Calculated properties

crystal	space group	case	method	formation energy [eV/atom]
L21 Ru2MnGa	-	-	DFT-r2SCAN	-0.3
cubic Cr4SiSe8	F-43m	-	DFT-r2SCAN	-0.7
cubic Nd6TmS8	Fm-3m	-	DFT-r2SCAN	-2.4
Zr2Se3S3	Pm	-	rev-vdW-DF2	-1.2
tetragonal RaHo2PdO5	P4/mbm	-	DFT-r2SCAN	-2.9
triclinic Li2Sr2Si5O13	P-1	-	DFT-r2SCAN	-3.0
monoclinic Li3AuTl2	Cm	without spin polarization	DFT-r2SCAN	-0.3
α-Sr2CrO4	I4/mmm	-	DFT-r2SCAN	-2.8
orthorhombic Y2AsO	Pmmn	-	DFT-r2SCAN	-2.5
triclinic HoCrO4Br	P-1	-	r2SCAN+U	-2.4
tetragonal NiCuAl	P4mm	-	DFT-r2SCAN	-0.4
triclinic CaSb3	P-1	-	DFT-r2SCAN	-0.5
La4SnTe3	I4/mmm	-	r2SCAN+rVV10	-1.7
Y9Al5S21	R3	-	DFT-r2SCAN	-2.0
cubic Re17Fe12	I-43m	-	DFT-r2SCAN	0.1
Ga5As3Te3	Cm	-	DFT-r2SCAN	-0.4
tetragonal Ag2BeSiTe4	I-42m	-	DFT-r2SCAN	-0.1
Hg3ZnSe4	I-42m	-	r2SCAN+rVV10	-0.4
hexagonal Y6MnTe2	P-62m	-	DFT-r2SCAN	-0.7
monoclinic Rb2ZrTe3	P21/c	-	r2SCAN+rVV10	-1.2
tetragonal Zr4Ir	I4/m	-	DFT-r2SCAN	-0.4
hexagonal Pa2ZnAl3	P63/mmc	-	DFT-r2SCAN	-0.3
wurtzite-derived zinc silicon nitride	-	-	DFT-r2SCAN	-1.0
orthorhombic R-12 (CCl2F2)	Fdd2	-	HSE06+D3	-1.1